| Compound | Case | Functional | Remark | Result |
|---|---|---|---|---|
| amorphous HfO2 surface with an OH density of 6.7 nm⁻² | HfCl4 adsorbed on a full inhibitor layer of phenylphosphonic acid (bound by PhPO3H2 + OH* → PC6H5O3* + H* + H2O; 3.3 per nm²), 1.19 nm² surface unit cell | r²SCAN+rVV10 | not checked against measurements; includes a rearrangement of the surface; it binds more strongly between the inhibitors; one patch of a glass that a learned potential made | molecular ΔE_ads (negative for binding) -1.08 eV |
| bare W(110) | reaction Hf(NMe2)4 → Hf(NMe2)3* + NMe2* (Hf(NMe2)4 = tetrakis(dimethylamido)hafnium) at a full inhibitor layer of dichlorodimethylsilane (bound by SiMe2Cl2 → SiC2H6* + 2 Cl*; 2.0 per nm²), 1.48 nm² cell | optB88-vdW//r²SCAN+rVV10 | not checked against measurements; the inhibitors move aside, over an unknown barrier | TS energy relative to separated reactants -0.13 eV; activation energy E_a referenced to the adsorbed state 0.78 eV; shift of the transition-state energy by the inhibitor, inhibited less uninhibited surface, each at its best site 2.83 eV; E(adsorbed products) − E(separated reactants) -1.17 eV |
| bare Ru(0001) | reaction [C4H9S]* + TiI4 → I* + [C4H9S]TiI3 at a full inhibitor layer of butanethiol (bound by BuSH → C4H9S* + ½ H2; 5.7 per nm²), less one molecule per cell,, 1.57 nm² cell, gas at 10 Pa | transition-state theory on optB88-vdW//r²SCAN+rVV10 | not checked against measurements; from a constrained structure, not a true saddle; the adsorbed precursor is ionized, so this holds only at about one per cell; the products lie above the transition state; the top may be a constrained point on the way into the layer; with estimated vibrations | Arrhenius activation energy for reaction from the adsorbed state (400 °C) 1.10 eV; log10 of the first-order rate constant for reaction of the adsorbed species, in s⁻¹, at 400 °C 4.5 |
| bare TiN(100) | reaction [C4H9S]* + GaMe3 → Me* + [C4H9S]GaMe2 (GaMe3 = trimethylgallium) at a full inhibitor layer of butanethiol (bound by BuSH → C4H9S* + ½ H2; 5.6 per nm²), 1.78 nm² cell, gas at 10 Pa | transition-state theory on rev-vdW-DF2//r²SCAN+rVV10 | not checked against measurements; from a constrained structure, not a true saddle; in the adsorbed product the ligand only bridges to the surface; its electronic state is in doubt; the products lie above the transition state; the reference layer relaxed to a lower form; the separated products may be too high; the top may be a constrained point on the way into the layer; with estimated vibrations | log10 of the site-normalised net rate (s⁻¹) at 150 °C, parallel reactions not considered -23.3; log10 of the site-normalised net rate (s⁻¹) at 250 °C, parallel reactions not considered -19.1; log10 of the site-normalised net rate (s⁻¹) at 350 °C, parallel reactions not considered -16.2 |
| amorphous SiO2 surface with an OH density of 4.1 nm⁻² | reaction C10H23Si* + H2O → C10H24OSi + H* at a full inhibitor layer of (dimethylamino)dimethyl(octyl)silane (bound by SiMe2(nOct)(NMe2) + H* → SiC10H23* + C2H7N; 2.8 per nm²), supercell area 1.45 nm², p_gas = 10 Pa | transition-state theory on rev-vdW-DF2//r²SCAN+rVV10 | r2SCAN+rVV10 missed its lab check on layers' densities and losses; one patch of a glass that a learned potential made; the reference surface relaxed to a lower form; the slab has a lower form | Arrhenius activation energy for reaction from the adsorbed state (250 °C) 0.98 eV; log10 of the first-order rate constant for reaction of the adsorbed species, in s⁻¹, at 250 °C 0.5; decadic logarithm of the reverse reaction rate constant, k in s⁻¹, at 250 °C 2.4; Arrhenius activation energy for desorption of the gaseous product at 250 °C 1.13 eV; log10[k_des(product) (s⁻¹)] at 250 °C 8.5; log10 of the probability of reaction per gas-surface collision at 250 °C -12.4 |
| bare Cu(100) surface | reaction Hf(NMe2)4 → Hf(NMe2)3* + NMe2* (Hf(NMe2)4 = tetrakis(dimethylamido)hafnium) at a full inhibitor layer of butanethiol (bound by BuSH → C4H9S* + ½ H2; 5.9 per nm²), less one molecule per cell,, 1.01 nm² surface unit cell | optB88-vdW//r²SCAN+rVV10 | not checked against measurements; a surface atom is drawn up, over an unknown barrier; from a constrained structure, not a true saddle; its electronic state is in doubt; the reference layer relaxed to a lower form | TS energy relative to separated reactants 3.05 eV; activation energy E_a referenced to the adsorbed state 3.99 eV |
| amorphous Al2O3 surface with 7.2 F atoms per nm² | tricarbonyl(trimethylenemethane)ruthenium adsorbed on a full inhibitor layer of (dimethylamino)trimethylsilane (bound by SiMe3(NMe2) → SiMe3(NMe2)*; 0.9 per nm²), supercell area 1.11 nm², p_gas = 10 Pa | transition-state theory on optB88-vdW//r²SCAN+rVV10 | not checked against measurements; one patch of a glass that a learned potential made; the slab has a lower form; with estimated vibrations | log10 θ_mol,eq (fractional, non-reactive) at 250 °C -4.0 |
| β-Si3N4(0001) with 6.0 OH and 6.0 NH per nm², carrying the product of Ru(chd)(CO)3 → Ru(chd)(CO)2* + CO | reaction Ru(chd)(CO)2* + H2 → Ru(chd)(CO)(H2)* + CO, 1.50 nm² surface unit cell | optB88-vdW//r²SCAN+rVV10 | not checked against measurements; the reference surface relaxed to a lower form; the slab has a lower form | activation energy E_a referenced to the adsorbed state 1.54 eV; TS energy relative to separated reactants 1.44 eV; largest barrier from a minimum on the path itself 1.58 eV; E(adsorbed products) − E(separated reactants) 1.25 eV; net reaction energy with reactants and products at infinite separation 1.37 eV; desorption energy of the gaseous by-product 0.11 eV |